Relaxed structures from a DFT study of an O vacancy near the interface of amorphous Al2O3 on monolayer MoS2

They can include metastable forms and reference structures, such as a clean host or a free molecule. Learned potentials proposed many of the starting structures, and made any amorphous part.

A reaction's end (Al60H9Mo16O93S32, charge +1), relaxed in r2SCAN+rVV10:
210
Lattice="12.6898 0 0 0 10.9897 0 0 0 19.6064" pbc="T T T"
S 3.568 1.689 1.502
S 6.735 1.689 1.502
S 9.902 1.687 1.513
S 1.967 4.436 1.515
S 5.15 4.433 1.5
S 8.317 4.436 1.501
S 11.495 4.437 1.498
S 0.389 7.186 1.485
S 3.575 7.174 1.494
S 6.734 7.182 1.508
S 9.894 7.192 1.503
S 1.993 9.924 1.517
S 5.157 9.927 1.505
S 8.316 9.929 1.509
S 11.457 9.932 1.522
S 0.357 1.698 1.579
Mo 11.493 6.274 3.044
Mo 0.372 9.01 3.048
Mo 1.983 0.78 3.063
Mo 5.15 0.772 3.061
Mo 8.313 0.771 3.065
Mo 11.476 0.765 3.087
Mo 0.382 3.541 3.091
Mo 3.565 3.52 3.062
Mo 6.733 3.519 3.063
Mo 9.906 3.53 3.061
Mo 1.979 6.275 3.052
Mo 5.15 6.259 3.063
Mo 8.319 6.264 3.061
Mo 3.579 8.999 3.057
Mo 6.738 9.013 3.069
Mo 9.896 9.017 3.078
S 0.389 1.693 4.637
S 3.569 1.686 4.612
S 6.729 1.689 4.625
S 9.893 1.701 4.621
S 5.148 4.429 4.625
S 8.319 4.434 4.624
S 1.984 4.455 4.625
S 11.482 4.47 4.609
S 0.389 7.185 4.608
S 3.565 7.175 4.62
S 6.734 7.178 4.625
S 9.91 7.179 4.617
S 1.969 9.908 4.572
S 5.149 9.931 4.622
S 8.314 9.933 4.636
S 11.492 9.92 4.633
H 2.039 10.673 6.528
H 8.388 6.936 6.783
H 9.11 1.882 7.051
H 3.248 2.331 7.31
O 11.417 3.512 7.314
O 2.277 2.641 7.353
O 2.339 10.92 7.419
O 11.69 6.592 7.712
O 8.561 6.888 7.735
O 10.579 9.152 7.686
O 12.382 0.628 7.845
O 4.759 2.061 7.791
O 9.52 1.62 7.881
O 0.797 8.914 7.906
O 6.703 4.565 8.017
O 3.911 4.811 8.101
Al 12.04 4.887 8.104
O 1.11 5.347 8.051
Al 1.371 1.31 8.208
Al 11.309 2.043 8.194
Al 10.257 7.556 8.204
Al 12.025 9.88 8.227
Al 0.803 7.145 8.274
O 2.779 7.581 8.257
Al 5.306 3.626 8.404
Al 2.267 4.082 8.433
Al 2.634 9.389 8.389
O 4.625 9.902 8.409
Al 7.172 6.075 8.636
O 5.667 7.14 8.598
Al 5.234 0.628 8.677
Al 4.003 6.439 8.76
O 6.894 1.085 9.124
O 0.473 2.731 9.202
Al 8.617 1.408 9.419
Al 5.607 8.742 9.365
O 2.358 1.091 9.66
O 11.598 4.824 9.842
O 10.138 7.238 9.919
O 10.859 1.933 9.953
O 0.279 7.318 10.015
O 2.646 3.752 10.119
O 12.068 9.878 10.05
O 9.411 0.021 10.197
O 5.304 3.451 10.213
O 2.307 9.63 10.173
O 7.624 6.204 10.35
O 6.959 9.345 10.27
O 4.906 0.59 10.485
O 3.662 6.199 10.519
Al 1.62 2.389 10.631
O 8.054 2.573 10.658
Al 11.782 3.275 10.687
Al 11.559 6.377 10.732
Al 0.747 8.896 10.718
Al 11.225 0.279 10.84
Al 3.197 0.192 10.94
Al 6.238 1.957 10.866
O 4.716 8.577 10.872
Al 3.998 4.466 11.093
Al 8.283 10.105 11.138
O 0.151 0.921 11.395
Al 8.969 7.163 11.355
Al 3.416 7.648 11.593
O 0.509 3.252 11.831
Al 6.83 5.637 11.82
Al 5.68 9.931 11.771
O 9.213 8.844 11.927
O 7.088 0.168 12.035
O 10.571 3.573 12.044
O 2.619 1.652 12.13
Al 8.849 3.154 12.088
O 10.308 6.275 12.123
O 1.686 8.08 12.131
O 12.635 5.741 12.235
O 5.28 5.034 12.352
H 11.915 8.433 12.431
O 3.933 10.338 12.396
O 10.66 10.837 12.54
O 5.881 2.293 12.636
O 2.922 4.308 12.598
O 7.687 4.324 12.693
O 7.772 6.806 12.77
Al 0.772 1.543 12.909
Al 1.068 4.413 13.092
Al 10.967 4.971 13.118
O 8.834 1.83 13.224
Al 0.658 7.071 13.192
O 3.99 7.201 13.239
O 6.225 9.015 13.223
Al 10.544 9.157 13.179
Al 7.094 1.251 13.642
Al 3.242 2.697 13.625
Al 10.326 1.083 13.729
Al 6.077 3.81 13.748
O 1.412 0.031 13.783
Al 3.152 10.807 13.847
Al 3.576 5.563 13.91
O 12.008 1.577 14.083
O 1.494 2.854 14.138
Al 8.101 5.735 14.135
O 1.714 5.854 14.066
Al 4.912 8.377 14.186
O 12.222 4.397 14.318
O 9.638 4.822 14.317
O 4.326 3.882 14.536
O 3.778 1.26 14.625
O 12.266 7.18 14.624
O 9.445 8.613 14.561
O 6.884 2.609 14.848
O 6.551 5.256 14.811
Al 7.47 9.15 14.793
O 11.691 9.741 14.844
O 6.971 10.91 14.837
O 3.648 9.48 14.918
Al 0.253 10.944 15.088
O 9.789 0.448 15.236
Al 12.589 2.836 15.386
O 6.026 8.254 15.531
Al 0.017 5.649 15.712
O 3.797 6.013 15.673
O 8.4 6.554 15.786
Al 9.996 7.194 15.9
Al 9.871 4.374 16.047
Al 12.562 8.363 15.976
Al 10.033 9.841 16.084
O 10.792 2.856 16.223
O 1.14 9.615 16.158
O 0.493 1.289 16.258
Al 4.103 1.409 16.376
Al 4.282 4.416 16.41
O 10.97 5.738 16.38
O 0.639 4.124 16.517
Al 2.875 9.534 16.498
O 8.26 9.626 16.48
Al 6.989 2.753 16.616
Al 7.024 5.492 16.616
O 0.995 6.959 16.648
Al 7.076 0.026 16.689
Al 9.848 1.431 16.704
O 3.301 2.922 16.756
O 8.305 4.135 16.802
O 10.934 8.383 16.784
O 5.74 1.306 16.906
O 5.849 4.082 17.048
Al 2.722 6.64 16.96
O 3.011 0.189 17.188
O 8.162 1.452 17.171
Al 5.566 8.086 17.22
O 3.637 8.165 17.324
O 10.592 0.029 17.492
Al 1.973 3.753 17.573
Al 1.375 0.788 17.678
O 6.276 6.639 17.709
O 5.958 9.789 17.727
O 2.953 5.156 17.859
H 11.366 10.871 18.075
H 5.447 10.226 18.418
O 1.525 2.356 18.575
O 0.333 10.804 18.638
H 0.597 10.058 19.178
H 0.971 2.357 19.381

A reaction's end (Al60H9Mo16O93S32, charge +1), relaxed in r2SCAN+rVV10:
210
Lattice="12.6898 0 0 0 10.9897 0 0 0 19.6064" pbc="T T T"
S 3.609 1.697 1.499
S 6.777 1.696 1.502
S 9.943 1.695 1.514
S 2.008 4.441 1.515
S 5.192 4.441 1.498
S 8.36 4.444 1.501
S 11.537 4.444 1.499
S 0.432 7.194 1.482
S 3.617 7.183 1.493
S 6.777 7.19 1.508
S 9.937 7.202 1.503
S 2.037 9.932 1.512
S 5.2 9.935 1.505
S 8.36 9.937 1.511
S 11.5 9.94 1.525
S 0.399 1.706 1.581
Mo 2.022 6.282 3.049
Mo 11.535 6.283 3.044
Mo 0.419 9.018 3.046
Mo 2.025 0.785 3.061
Mo 5.191 0.781 3.06
Mo 8.355 0.779 3.067
Mo 11.518 0.774 3.088
Mo 0.425 3.549 3.092
Mo 3.606 3.527 3.061
Mo 6.775 3.527 3.062
Mo 9.949 3.538 3.063
Mo 5.192 6.266 3.062
Mo 8.361 6.272 3.061
Mo 3.621 9.008 3.057
Mo 6.781 9.022 3.07
Mo 9.938 9.024 3.081
S 0.432 1.699 4.637
S 3.61 1.693 4.611
S 6.77 1.697 4.625
S 9.935 1.709 4.623
S 5.19 4.436 4.623
S 8.361 4.442 4.624
S 2.027 4.464 4.624
S 11.525 4.479 4.61
S 0.433 7.192 4.605
S 3.607 7.182 4.619
S 6.775 7.185 4.625
S 9.952 7.185 4.617
S 2.014 9.917 4.573
S 5.191 9.94 4.622
S 8.355 9.942 4.637
S 11.539 9.929 4.631
H 2.045 10.673 6.536
H 8.38 6.86 6.753
H 9.092 1.906 7.055
H 3.226 2.346 7.3
O 2.249 2.663 7.338
O 11.382 3.525 7.323
O 2.291 10.928 7.441
O 10.529 9.136 7.608
O 11.676 6.599 7.689
O 8.55 6.852 7.708
O 12.349 0.641 7.846
O 4.707 2.065 7.761
O 0.754 8.921 7.846
O 9.485 1.629 7.888
O 6.676 4.566 8.021
O 1.093 5.367 8.041
Al 11.993 9.891 8.037
O 3.901 4.831 8.062
Al 12.029 4.903 8.092
Al 10.231 7.532 8.14
Al 1.35 1.338 8.203
Al 11.275 2.06 8.204
Al 0.798 7.167 8.29
O 2.737 7.6 8.317
Al 5.277 3.619 8.386
Al 2.266 4.115 8.401
O 4.543 9.908 8.436
Al 2.55 9.409 8.457
Al 7.144 6.082 8.624
O 5.652 7.164 8.581
Al 5.149 0.638 8.68
Al 3.994 6.451 8.747
O 6.822 1.078 9.097
O 0.443 2.736 9.199
Al 8.527 1.404 9.394
Al 5.56 8.759 9.369
O 2.366 1.132 9.638
O 11.581 4.866 9.83
O 10.173 7.366 9.895
O 10.847 1.951 9.963
O 0.266 7.363 10.012
H 11.089 9.104 10.032
O 11.789 9.804 9.963
O 2.62 3.804 10.099
O 9.346 0.047 10.196
O 5.255 3.401 10.183
O 2.122 9.694 10.219
O 7.642 6.21 10.323
O 6.915 9.352 10.275
O 4.856 0.577 10.492
O 3.733 6.162 10.499
Al 1.635 2.433 10.605
O 8.006 2.565 10.646
Al 11.758 3.315 10.669
Al 11.566 6.418 10.748
Al 11.133 0.343 10.861
Al 6.188 1.936 10.875
O 4.653 8.586 10.868
Al 3.128 0.189 10.951
Al 0.688 8.834 10.987
Al 4.006 4.449 11.092
Al 8.239 10.11 11.16
Al 8.953 7.181 11.339
O 0.123 0.778 11.366
Al 3.485 7.535 11.631
O 0.473 3.192 11.814
Al 6.852 5.618 11.796
Al 5.627 9.947 11.771
O 9.22 8.852 11.888
O 7.041 0.188 12.023
O 10.547 3.563 12.022
O 2.583 1.665 12.102
Al 8.829 3.134 12.072
O 10.27 6.239 12.06
O 12.603 5.7 12.23
O 1.808 7.924 12.152
O 5.316 4.982 12.293
O 3.903 10.355 12.4
O 10.607 10.834 12.528
O 5.843 2.296 12.638
O 2.892 4.335 12.596
O 7.702 4.322 12.69
O 7.763 6.809 12.749
Al 0.747 1.494 12.863
Al 1.026 4.395 13.088
Al 10.946 4.959 13.095
Al 10.678 9.101 13.108
O 8.816 1.819 13.217
Al 0.55 7.12 13.162
O 6.205 9.018 13.203
O 4.054 7.118 13.281
Al 7.069 1.257 13.641
Al 3.22 2.693 13.621
Al 10.304 1.061 13.736
Al 6.057 3.828 13.731
O 1.423 0.018 13.779
Al 3.158 10.785 13.871
Al 3.468 5.558 13.98
O 12.002 1.544 14.061
O 1.475 2.836 14.115
Al 8.101 5.745 14.124
O 1.622 5.84 14.112
Al 4.936 8.346 14.195
O 12.192 4.357 14.297
O 9.64 4.839 14.309
O 4.298 3.898 14.53
O 9.487 8.613 14.518
O 3.769 1.26 14.623
O 12.193 7.156 14.652
O 6.861 2.618 14.836
O 6.549 5.266 14.8
Al 7.506 9.144 14.785
O 6.973 10.903 14.822
O 3.66 9.45 14.924
O 11.713 9.741 14.872
Al 0.266 10.94 15.086
O 9.783 0.436 15.241
Al 12.586 2.819 15.364
O 6.055 8.246 15.529
Al 0.044 5.633 15.68
O 3.752 5.993 15.72
O 8.424 6.565 15.763
Al 10.054 7.167 15.835
Al 9.887 4.364 16.036
Al 12.562 8.357 15.99
Al 10.049 9.817 16.056
O 0.503 1.283 16.247
O 10.793 2.836 16.208
O 1.151 9.614 16.191
Al 4.107 1.407 16.375
Al 4.29 4.408 16.417
O 10.992 5.705 16.384
O 0.652 4.106 16.489
Al 2.891 9.517 16.508
O 8.271 9.621 16.459
Al 6.995 2.754 16.604
Al 7.046 5.497 16.601
Al 7.086 0.02 16.673
Al 9.852 1.416 16.703
O 0.994 6.963 16.651
O 3.311 2.923 16.764
O 8.313 4.132 16.78
O 10.932 8.364 16.785
O 5.746 1.301 16.894
O 5.86 4.085 17.043
Al 2.706 6.632 17.019
O 3.024 0.18 17.183
O 8.164 1.45 17.162
Al 5.588 8.082 17.22
O 3.652 8.154 17.345
O 10.597 0.017 17.491
Al 1.965 3.742 17.573
Al 1.377 0.763 17.666
O 6.295 6.633 17.706
O 5.974 9.787 17.72
O 2.92 5.148 17.918
H 11.365 10.875 18.08
H 5.455 10.23 18.401
O 1.518 2.334 18.56
O 0.364 10.811 18.692
H 0.557 9.926 19.003
H 0.983 2.33 19.379

A reaction's end (Al60H9Mo16O93S32, charge +1), relaxed in HSE06+D3(BJ):
210
Lattice="12.6898 0 0 0 10.9897 0 0 0 19.6064" pbc="T T T"
S 3.585 1.743 1.547
S 6.751 1.741 1.545
S 5.166 4.486 1.546
S 8.335 4.488 1.545
S 11.513 4.491 1.545
S 0.407 7.237 1.538
S 3.589 7.226 1.544
S 9.914 7.243 1.55
S 5.173 9.978 1.549
S 9.921 1.74 1.555
S 0.381 1.753 1.613
S 1.986 4.489 1.562
S 6.75 7.232 1.553
S 2.006 9.977 1.566
S 8.335 9.979 1.552
S 11.48 9.981 1.568
Mo 2 0.833 3.089
Mo 5.166 0.824 3.084
Mo 8.331 0.822 3.086
Mo 11.497 0.817 3.107
Mo 0.399 3.592 3.114
Mo 3.582 3.571 3.089
Mo 6.751 3.571 3.087
Mo 9.925 3.582 3.085
Mo 1.996 6.326 3.083
Mo 5.166 6.311 3.09
Mo 8.336 6.315 3.086
Mo 11.51 6.325 3.075
Mo 0.39 9.062 3.082
Mo 3.595 9.053 3.085
Mo 6.755 9.065 3.092
Mo 9.914 9.068 3.103
S 0.406 1.744 4.637
S 3.587 1.738 4.617
S 6.747 1.74 4.626
S 9.913 1.751 4.617
S 2 4.503 4.631
S 5.166 4.48 4.629
S 8.337 4.485 4.627
S 11.499 4.519 4.618
S 0.405 7.235 4.619
S 3.582 7.228 4.628
S 6.751 7.23 4.629
S 9.925 7.229 4.622
S 1.989 9.967 4.585
S 5.167 9.983 4.626
S 8.33 9.986 4.637
S 11.507 9.974 4.638
H 2.025 10.703 6.572
H 8.411 6.934 6.807
H 8.93 1.603 6.962
O 11.445 3.466 7.296
H 3.237 2.293 7.351
O 2.279 2.618 7.388
O 2.275 10.918 7.48
O 10.609 9.094 7.749
O 9.407 1.533 7.788
O 4.771 2.07 7.82
O 11.704 6.503 7.758
O 8.579 6.875 7.754
O 12.333 0.617 7.857
O 6.721 4.577 8.022
O 0.783 8.876 7.957
Al 11.161 1.98 8.072
O 3.955 4.833 8.069
O 1.131 5.316 8.068
Al 12.075 4.785 8.178
Al 10.289 7.49 8.237
Al 1.308 1.332 8.264
Al 0.78 7.098 8.296
O 2.783 7.576 8.273
Al 12.032 9.864 8.274
Al 5.336 3.632 8.416
Al 2.335 4.098 8.396
Al 2.603 9.376 8.412
O 4.622 9.922 8.405
Al 7.18 6.081 8.65
O 5.677 7.153 8.601
Al 5.252 0.636 8.696
Al 4.021 6.447 8.763
O 6.904 1.104 9.159
O 0.495 2.73 9.253
Al 8.656 1.425 9.436
Al 5.581 8.753 9.359
O 2.292 1.087 9.716
O 10.696 1.921 9.807
O 11.616 4.698 9.898
O 10.157 7.159 9.941
O 0.259 7.269 10.032
O 2.741 3.787 10.075
O 12.103 9.912 10.107
O 5.35 3.474 10.225
O 2.282 9.626 10.187
O 9.368 10.963 10.197
O 6.918 9.357 10.271
O 7.618 6.2 10.364
O 4.891 0.599 10.488
O 3.697 6.202 10.521
Al 1.717 2.499 10.627
O 8.069 2.568 10.676
Al 11.832 3.045 10.696
Al 11.562 6.264 10.744
Al 0.74 8.84 10.712
Al 11.099 0.247 10.826
Al 3.188 0.185 10.934
Al 6.268 1.956 10.864
O 4.681 8.597 10.857
Al 4.053 4.483 11.1
Al 8.247 10.068 11.152
O 12.492 1.2 11.405
Al 8.988 7.109 11.364
Al 3.412 7.644 11.588
Al 5.658 9.947 11.748
O 0.601 3.309 11.822
Al 6.847 5.623 11.835
O 9.201 8.8 11.905
O 7.075 0.165 12.027
O 2.58 1.645 12.117
Al 8.87 3.133 12.103
O 10.611 3.456 12.069
O 10.294 6.175 12.118
O 1.678 8.056 12.121
O 12.63 5.724 12.252
O 5.294 5.044 12.375
H 11.889 8.399 12.432
O 3.916 10.345 12.386
O 10.601 10.797 12.543
O 5.884 2.288 12.627
O 2.956 4.29 12.585
O 7.698 4.304 12.689
O 7.791 6.778 12.783
Al 0.718 1.611 12.871
Al 1.091 4.428 13.104
Al 10.984 4.89 13.104
O 8.821 1.804 13.224
Al 0.654 7.052 13.186
O 3.995 7.205 13.224
O 6.22 9.017 13.187
Al 10.524 9.127 13.168
Al 7.09 1.24 13.625
Al 3.226 2.694 13.62
O 1.352 0.04 13.682
Al 10.321 1.07 13.713
Al 6.081 3.788 13.744
Al 3.096 10.814 13.811
Al 3.612 5.553 13.884
O 1.746 5.859 14.034
O 11.995 1.571 14.094
O 1.488 2.858 14.135
Al 8.123 5.681 14.123
Al 4.901 8.405 14.147
O 12.237 4.387 14.326
O 9.649 4.753 14.304
O 4.332 3.859 14.526
O 9.434 8.591 14.545
O 3.736 1.249 14.604
O 12.27 7.166 14.615
O 6.878 2.586 14.835
O 6.566 5.224 14.799
Al 7.462 9.143 14.764
O 11.679 9.734 14.821
O 6.965 10.896 14.811
O 3.625 9.491 14.873
Al 0.232 10.955 15.032
O 9.79 0.441 15.224
Al 12.583 2.829 15.389
O 6.014 8.256 15.486
O 3.809 5.989 15.647
Al 0 5.641 15.717
O 8.422 6.505 15.763
Al 9.998 7.182 15.873
Al 12.558 8.365 15.943
Al 9.865 4.358 16.041
O 1.139 9.613 16.086
Al 10.027 9.83 16.056
O 0.502 1.274 16.228
O 10.789 2.844 16.235
Al 4.095 1.391 16.348
Al 4.285 4.399 16.387
O 10.962 5.727 16.367
O 8.253 9.613 16.445
O 0.631 4.115 16.518
Al 2.863 9.524 16.455
Al 6.983 2.732 16.597
Al 7.027 5.464 16.592
O 0.995 6.952 16.625
Al 7.07 0.01 16.655
Al 9.839 1.416 16.689
O 3.304 2.906 16.737
O 8.301 4.107 16.793
O 10.931 8.373 16.753
O 5.73 1.283 16.874
Al 2.721 6.622 16.914
O 5.848 4.062 17.033
O 3.005 0.171 17.158
O 8.151 1.431 17.151
Al 5.561 8.069 17.171
O 3.631 8.152 17.268
O 10.578 0.012 17.478
Al 1.979 3.738 17.548
Al 1.375 0.776 17.649
O 6.278 6.63 17.659
O 5.96 9.762 17.697
O 2.952 5.143 17.821
H 11.355 10.856 18.049
H 5.464 10.188 18.4
O 1.535 2.341 18.555
O 0.344 10.779 18.598
H 0.632 10.152 19.258
H 0.986 2.345 19.358

A reaction's end (Al60H9Mo16O93S32, charge +1), relaxed in HSE06+D3(BJ):
210
Lattice="12.6898 0 0 0 10.9897 0 0 0 19.6064" pbc="T T T"
S 0.438 7.221 1.539
S 3.619 7.21 1.547
S 0.411 1.745 1.618
S 3.613 1.733 1.552
S 6.781 1.729 1.553
S 9.95 1.728 1.565
S 2.013 4.47 1.576
S 5.192 4.471 1.553
S 8.365 4.475 1.553
S 11.544 4.476 1.555
S 6.78 7.219 1.559
S 9.943 7.232 1.555
S 2.037 9.963 1.565
S 5.204 9.966 1.552
S 8.366 9.967 1.56
S 11.508 9.971 1.574
Mo 2.029 0.819 3.091
Mo 5.195 0.811 3.088
Mo 8.36 0.81 3.095
Mo 11.527 0.807 3.114
Mo 0.431 3.579 3.126
Mo 3.609 3.558 3.099
Mo 6.779 3.558 3.094
Mo 9.954 3.569 3.095
Mo 2.026 6.311 3.087
Mo 5.195 6.297 3.095
Mo 8.365 6.302 3.092
Mo 11.541 6.314 3.079
Mo 0.423 9.048 3.081
Mo 3.625 9.038 3.086
Mo 6.785 9.053 3.098
Mo 9.944 9.056 3.11
S 0.437 1.729 4.644
S 3.615 1.721 4.621
S 6.774 1.727 4.633
S 9.94 1.738 4.63
S 2.031 4.493 4.642
S 5.195 4.468 4.636
S 8.365 4.473 4.635
S 11.529 4.51 4.624
S 0.437 7.223 4.62
S 3.611 7.215 4.631
S 6.78 7.218 4.633
S 9.956 7.217 4.627
S 2.02 9.952 4.583
S 5.196 9.97 4.63
S 8.359 9.973 4.644
S 11.543 9.963 4.639
H 2.067 10.656 6.554
H 8.387 6.869 6.759
H 9.105 1.866 7.048
H 3.236 2.333 7.319
O 11.403 3.507 7.328
O 2.267 2.644 7.356
O 2.291 10.905 7.461
O 10.554 9.116 7.616
O 11.692 6.578 7.694
O 8.557 6.847 7.709
O 4.725 2.05 7.773
O 12.362 0.627 7.858
O 9.493 1.615 7.888
O 0.765 8.901 7.863
O 6.664 4.568 8.034
Al 12.01 9.875 8.047
O 3.897 4.816 8.086
Al 12.045 4.883 8.095
O 1.105 5.351 8.054
Al 10.249 7.515 8.14
Al 1.362 1.323 8.214
Al 11.282 2.043 8.196
Al 0.806 7.148 8.301
O 2.741 7.586 8.334
Al 5.276 3.608 8.396
Al 2.264 4.091 8.425
Al 2.546 9.391 8.477
O 4.544 9.896 8.452
Al 7.146 6.08 8.623
O 5.647 7.154 8.601
Al 5.154 0.624 8.693
Al 3.991 6.435 8.765
O 6.829 1.066 9.112
O 0.47 2.731 9.198
Al 8.537 1.389 9.393
Al 5.544 8.744 9.389
O 2.376 1.115 9.649
O 11.59 4.845 9.824
O 10.186 7.344 9.889
O 10.864 1.936 9.951
O 0.271 7.345 10.016
H 11.11 9.099 10.042
O 11.805 9.794 9.968
O 2.631 3.785 10.118
O 9.355 0.036 10.19
O 5.257 3.377 10.184
O 2.124 9.682 10.236
O 7.659 6.209 10.314
O 6.902 9.347 10.281
O 4.867 0.555 10.5
O 3.733 6.15 10.514
Al 1.643 2.413 10.609
O 8.024 2.557 10.633
Al 11.775 3.297 10.659
Al 11.569 6.397 10.735
Al 11.151 0.336 10.85
Al 6.209 1.923 10.856
O 4.647 8.57 10.893
Al 3.139 0.174 10.956
Al 0.699 8.806 10.993
Al 4.018 4.438 11.093
Al 8.245 10.094 11.146
Al 8.973 7.17 11.331
O 0.134 0.795 11.351
Al 3.488 7.508 11.654
O 0.484 3.186 11.806
Al 6.877 5.612 11.778
Al 5.637 9.951 11.76
O 9.235 8.842 11.866
O 7.062 0.173 12.014
O 10.557 3.549 12.001
O 10.282 6.226 12.048
O 2.599 1.662 12.101
Al 8.847 3.117 12.057
O 12.601 5.68 12.211
O 1.81 7.895 12.155
O 5.346 4.971 12.259
O 3.918 10.361 12.409
O 10.627 10.823 12.506
O 5.882 2.28 12.611
O 2.891 4.346 12.605
O 7.723 4.312 12.669
O 7.78 6.793 12.735
Al 0.749 1.494 12.854
Al 1.015 4.387 13.075
Al 10.956 4.942 13.071
Al 0.513 7.112 13.136
Al 10.692 9.1 13.099
O 8.839 1.805 13.198
O 6.213 9.01 13.183
O 4.043 7.1 13.325
Al 7.093 1.246 13.613
Al 3.209 2.687 13.595
Al 10.323 1.043 13.715
Al 6.097 3.812 13.669
O 1.43 0.021 13.753
Al 3.161 10.808 13.868
O 12.01 1.534 14.039
Al 3.409 5.556 14.002
O 1.478 2.833 14.095
Al 8.113 5.724 14.104
O 1.584 5.841 14.1
Al 4.931 8.377 14.171
O 12.191 4.335 14.27
O 9.653 4.823 14.282
O 4.341 3.873 14.456
O 9.482 8.618 14.484
O 3.749 1.284 14.634
O 12.13 7.133 14.613
O 6.882 2.611 14.801
O 6.558 5.243 14.783
Al 7.503 9.138 14.756
O 11.724 9.72 14.811
O 6.971 10.897 14.789
O 3.672 9.476 14.911
Al 0.274 10.92 15.056
O 9.795 0.411 15.21
Al 12.597 2.806 15.346
O 6.047 8.239 15.496
Al 0.054 5.618 15.647
O 8.457 6.55 15.719
O 3.649 5.841 15.792
Al 10.101 7.135 15.756
Al 12.558 8.346 15.947
Al 9.916 4.342 16.002
Al 10.029 9.787 16.023
O 1.151 9.6 16.127
O 0.499 1.265 16.218
O 10.803 2.808 16.181
Al 4.433 4.313 16.23
Al 4.092 1.42 16.388
O 0.678 4.089 16.44
O 11.01 5.677 16.36
O 8.254 9.614 16.423
Al 2.878 9.508 16.483
Al 7.076 0.012 16.632
Al 7.036 2.739 16.563
Al 7.095 5.491 16.579
O 0.974 6.974 16.577
Al 9.864 1.386 16.67
O 8.348 4.117 16.747
O 10.927 8.347 16.73
O 3.364 2.995 16.787
O 5.747 1.301 16.856
O 5.92 4.069 17.026
O 8.173 1.429 17.121
Al 2.645 6.595 17.084
O 3.005 0.185 17.162
Al 5.579 8.063 17.181
O 3.639 8.123 17.29
O 10.589 10.973 17.459
Al 1.362 0.781 17.649
Al 1.976 3.806 17.581
O 6.316 6.628 17.655
O 5.959 9.768 17.684
H 11.355 10.827 18.042
O 2.62 5.269 18.172
H 5.494 10.185 18.413
O 1.534 2.35 18.526
O 0.346 10.796 18.624
H 0.64 10.121 19.232
H 1.024 2.354 19.353
